Calculated properties

Q: What does LDA give for Cd1 O4 Sn1 Zn2 (space group Imm2) (remark: doubtful: it includes the strain energy of another functional's geometry)?
A: The formation enthalpy is -1.24 eV/atom.

Q: What does PET-OMat-S (machine-learned potential) give for Ir1 Ni2 Pt1 Sc2 (space group P1)?
A: The formation enthalpy is -0.74 eV/atom.

Task: estimate the LDA result for Ag2 Al2 Ge1 Ta1 (space group I4/mmm) (remark: doubtful: it includes the strain energy of another functional's geometry).
Answer: formation enthalpy -0.02 eV/atom

Task: estimate the TM result for Mn1 Mo1 Ru1 Zn1 (space group F-43m) (remark: doubtful: it includes the strain energy of another functional's geometry).
Answer: formation enthalpy 0.04 eV/atom

Q: What does LDA give for SrTiO3 (STO) (space group R3m) (remark: doubtful)?
A: The formation enthalpy is -3.68 eV/atom.
Measurements on SrTiO3 (perovskite, Pm-3m) find a formation enthalpy of -397 kcal/mol (298 K).

Task: estimate the PBEsol result for ordered Ga0.2Al0.8As (space group I-4m2).
Answer: formation enthalpy -0.41 eV/atom

Task: estimate the PET-OMat-S (machine-learned potential) result for Ag3 Co1 Cu4 (space group Pmm2).
Answer: formation enthalpy 0.20 eV/atom

Q: What does vdW-DF2 give for Hf2ZrSe4Te2 (space group P-3m1)?
A: The formation enthalpy is -1.17 eV/atom.